crystal; system; method; largest eigenvalue of κ_lat (r2SCAN, phonon BTE, T = 150 K) [W/(m K)]; r2SCAN-BTE orientationally averaged lattice thermal conductivity at 150 K in the isotopically pure limit [W/(m K)]; r2SCAN BTE 4ph share of heat-carrying phonon scattering at T = 150 K [%]; κ-weighted median phonon MFP (r2SCAN, BTE, 150 K) [nm]; lattice thermal conductivity along the a axis at 150 K from the Boltzmann transport equation with r2SCAN [W/(m K)]; BTE-calculated b-direction phonon thermal conductivity κ_ph at 150 K in r2SCAN [W/(m K)]
chalcopyrite zinc silicon arsenide; temperature: 150; r²SCAN; 52.06; 55.73; 4.2; 661.2; 52.06; 52.06